1. α-cristobalite SiO2(101) with 4.9 single silanols per nm², C atom (in C4H10O2Sb; bonded to 3 H and C; one of 2 alike) of the adsorbed product of the step O-H* + Sb(OEt)3 → O-Sb(OEt)2* + EtOH, coverage 0.61 per nm²: r²SCAN ΔSCF on r²SCAN+rVV10 geometries (remark: not checked against measurements; the product may have lower forms) initial-state part of the C 1s shift (relative to C bonded to 3 H and C in gaseous Sb(OEt)3) 0.16 eV